First-principles data

formula & symmetry & system & functional & shortest bond length of Cu at the dislocation core in the -1 charge state [Å] & q_Löwdin(Cu) at the dislocation core, defect charge q = -1 [e] & lowest-energy site to core center distance (q = -1) [Å] & excess Voronoi cell volume in the defect-free core at its preferred segregation site (charge state -1) [%] \\
\hline
GaAs & F-43m, No. 216 & interstitial Cu at the Ga core of the 60° perfect dislocation, Burgers vector 1/2⟨110⟩, line along ⟨110⟩, glide plane (111), core structure: glide set, with a 5/7 ring and a single period, one defect per 16.0 Å of line & DFT (r2SCAN) & 2.36 & 0.82 & 0.9 & 4.3 \\